DFT results

Formula	Symmetry	System	Theory	Quadrupole coupling eQVzz/h of ¹¹B [MHz]	Net spin on the atom (in its Voronoi cell) [electrons]
h-boron nitride	P6₃/mmc, hexagonal	point defect v_{B}, at the measured lattice, charge -1, spin 1, about D3h symmetry, nucleus: B with 3 N at 1.44 to 1.45 Å, 2.81 Å from the atom with the most spin, mean of 3 alike	r2SCAN on HSE06 geometries	3.69	-0.003